Computed values

elementary step Ru(CH2CHCHCH2)(CO)3* → Ru(CO)3* + CH2CHCHCH2* on Ru(0001) in the presence of 1.9 preadsorbed CH2CHCHCH2 per nm², slab area 1.59 × 10⁻¹⁴ cm² per cell; RPBE//rev-vdW-DF2; energy of the transition state relative to the gas-phase reactant: -0.04 eV; energy of the transition state less that on the clean surface, both relative to the gas: 1.27 eV